Calculated properties

Q: What does r2SCAN give for K₃H₂Cl [P3̄m1] (remark: doubtful)?
A: The direction-averaged hole mass m_h (harmonic mean) is 4.509 mₑ.

Q: What does vdW-DF3-opt2 give for RbAuS [Cmcm]?
A: The ΔH_f is -0.8 eV/atom.

Q: What does DD-RSH-CAM give for CsGaTe₂ [P1̄]?
A: The calculated E_g (direct) is 3.191 eV.

Task: estimate the HSE06 result for BaSe [R3m] (on the lattice of BaTe).
Answer: calculated E_g (direct) 2.935 eV
Experimentally, unstrained BaSe (phase not stated) has a smallest direct gap of 3.66 eV (2 K, at X).